Simulation summary

compound  space group  system  method  remark  result
AlPt5  P-62m  neutral H at an interstitial site, simulation box of 36 atoms  DFT-PBEsol  -  D(E) averaged from about 0.4 eV below to about 0.4 eV above E_F 0.885 states/eV per atom
TlSc3B  Pm-3m  neutral antisite Tl on the Sc sublattice, simulation box of 35 atoms  HSE12s  -  D(E) averaged from about 0.4 eV below to about 0.4 eV above E_F 0.516 states/eV per atom
GaPd3Pt12  P4/mmm  -  r²SCAN+SOC  -  D(E) averaged from about 0.4 eV below to about 0.4 eV above E_F 1.137 states/eV per atom
Sc4InS2  P21/m  Se substituting for S, 1 in 8  DFT-HSE06  -  D(E) averaged from about 0.4 eV below to about 0.4 eV above E_F 0.483 states/eV per atom
Sc4SnC2Se  P-6m2  neutral Sc vacancy (site 2 of 2), 32-atom cell  DFT-HSE06  doubtful: the average over energy may be far from the value at the Fermi level itself, and can even change the other way  D(E) averaged from about 0.4 eV below to about 0.4 eV above E_F 0.188 states/eV per atom
Ni3Ti-type Pt3Ti  -  Mo substituting for Ti (site 1 of 2), substitution level 1/8  DFT-PBEsol  -  D(E) averaged from about 0.4 eV below to about 0.4 eV above E_F 0.635 states/eV per atom
MoCoP2  P63/mmc  neutral vacancy on the Co sublattice, simulation box of 32 atoms  DFT (LDA)  -  D(E) averaged from about 0.4 eV below to about 0.4 eV above E_F 0.386 states/eV per atom
Nb6Si5  C2/c  neutral vacancy on the Nb sublattice (5-fold site), simulation box of 44 atoms  r²SCAN+rVV10  -  D(E) averaged from about 0.4 eV below to about 0.4 eV above E_F 0.492 states/eV per atom
In12GaSn3  P4/mmm  neutral Sn vacancy (site 2 of 2), 32-atom cell  DFT-r2SCAN  -  D(E) averaged from about 0.4 eV below to about 0.4 eV above E_F 0.464 states/eV per atom
CuSrGe  P4/nmm  neutral Ge self-interstitial, simulation box of 24 atoms  DFT-PBEsol  -  D(E) averaged from about 0.4 eV below to about 0.4 eV above E_F 0.412 states/eV per atom
Pt2Cu2Ag3  Fmmm  -  DFT-r2SCAN  -  D(E) averaged from about 0.4 eV below to about 0.4 eV above E_F 0.373 states/eV per atom; alloy formation enthalpy from the I4/mmm parent compounds Ag3Cu4 and Ag3Pt4 -91.98 meV per atom
Co3PdNi2  P-6m2  -  DFT-r2SCAN  -  D(E) averaged from about 0.4 eV below to about 0.4 eV above E_F 0.967 states/eV per atom; spin polarisation near the Fermi level -70.00 %; maximum spin magnetic moment on a single atom 2.054 μ_B
Mg5Ca2As3N2  I4/mmm  Sn substituting for As (12-fold site), substitution level 1/12  WC  -  D(E) averaged from about 0.4 eV below to about 0.4 eV above E_F 0.304 states/eV per atom
AlMn  Pm-3m  As substituting for Al, substitution level 1/16  HSEsol  -  D(E) averaged from about 0.4 eV below to about 0.4 eV above E_F 0.362 states/eV per atom; spin polarisation near the Fermi level -47.02 %; maximum spin magnetic moment on a single atom 3.766 μ_B
Ta2Hf2SSe7  P3m1  neutral vacancy on the Se sublattice (site 4 of 7), simulation box of 36 atoms  HSE06+D3(BJ)  doubtful: the cell's symmetry or starting geometry may have kept it from a lower structure  D(E) averaged from about 0.4 eV below to about 0.4 eV above E_F 0.420 states/eV per atom
AlIr2Ti  I4/mmm  -  MVS  -  D(E) averaged from about 0.4 eV below to about 0.4 eV above E_F 0.273 states/eV per atom
Nb2Zr3Ge3  P63/mcm  Ga substituting for Ge, substitution level 1/12  r²SCAN+SOC  -  D(E) averaged from about 0.4 eV below to about 0.4 eV above E_F 0.532 states/eV per atom
VMoTa2S8  Pmm2  Cl substituting for S (next to 2 Ta and 1 V), 12.5% Cl doping  DFT-r2SCAN  -  D(E) averaged from about 0.4 eV below to about 0.4 eV above E_F 0.369 states/eV per atom; spin polarisation near the Fermi level -8.89 %; total magnetic moment per cell 0.935 μ_B; maximum spin magnetic moment on a single atom 0.923 μ_B
L12 Ni3Ge  Pm-3m  Sb substituting for Ni, 16.7% Sb  DFT-PBEsol  -  D(E) averaged from about 0.4 eV below to about 0.4 eV above E_F 0.637 states/eV per atom
Al3GaLa3  P-1  -  DFT-r2SCAN  doubtful: the cells may differ in a second way, such as a distortion that only some of them made, so their differences needn't come from the stated change  D(E) averaged from about 0.4 eV below to about 0.4 eV above E_F 0.594 states/eV per atom
Co8Pt  I4/mmm  neutral O interstitial, 27-atom cell  DFT-r2SCAN  -  D(E) averaged from about 0.4 eV below to about 0.4 eV above E_F 0.815 states/eV per atom; spin polarisation near the Fermi level -67.40 %; total magnetic moment per cell 46.54 μ_B; maximum spin magnetic moment on a single atom 2.022 μ_B
Sc4GeCBi  P21/m  neutral vacancy on the C sublattice, simulation box of 28 atoms  MS-B86bl  -  D(E) averaged from about 0.4 eV below to about 0.4 eV above E_F 0.716 states/eV per atom
Cu7Pd3  P-1  Ag substituting for Pd (next to 12 Cu), substitution level 1/9  r²SCAN+rVV10  -  D(E) averaged from about 0.4 eV below to about 0.4 eV above E_F 0.317 states/eV per atom
Ag2Ni7  P-31m  neutral antisite Ni on the Ag sublattice, simulation box of 27 atoms  DFT-HSE06  -  D(E) averaged from about 0.4 eV below to about 0.4 eV above E_F 0.271 states/eV per atom; spin polarisation near the Fermi level -40.15 %; total magnetic moment per cell 19.69 μ_B; maximum spin magnetic moment on a single atom 1.054 μ_B